Computed values

At the HISS level, H interstitial in amorphous In-Sn-Zn-O (In:Sn:Zn = 1:1:1) (site average) (remark: a learned potential made the glass; not checked against measurements; leaves out levels buried in the valence band, so may be too shallow; some of its traps are shallow in r2SCAN, and may ionise in a larger cell) shows a filled Kohn-Sham defect level relative to the conduction band minimum (charge -1, as a hydroxyl beside two trapped electrons) of -1.16 eV.
According to DFT-HSE06, H interstitial in amorphous Ga-Sn-Zn-O (Ga:Sn:Zn = 1:2:4) (site average) (remark: a learned potential made the glass; not checked against measurements; leaves out levels buried in the valence band, so may be too shallow) has a filled Kohn-Sham defect level relative to the conduction band minimum (charge -1, as a hydroxyl beside two trapped electrons) of -1.21 eV.
According to DD-PBE0, O vacancy in amorphous In–Hf–Zn–O with a cation ratio In:Hf:Zn of 3:1:2 (site average) (remark: a learned potential made the glass; leaves out levels buried in the valence band, so may be too shallow; some of its traps are shallow in r2SCAN, and may ionise in a larger cell) has a filled Kohn-Sham defect level relative to the conduction band minimum (charge 0) of -2.04 eV.
According to DFT-HSE06, oxygen vacancy in amorphous indium–tungsten oxide (In:W atomic ratio 14:1) (mean value for 9 oxygen sites, each 4-fold coordinated by indium) (remark: a learned potential made the glass; probably too shallow; leaves out levels buried in the valence band; some of its traps are shallow in r2SCAN, and may ionise in a larger cell) has a filled Kohn-Sham defect level relative to the conduction band minimum (charge 0) of -0.97 eV.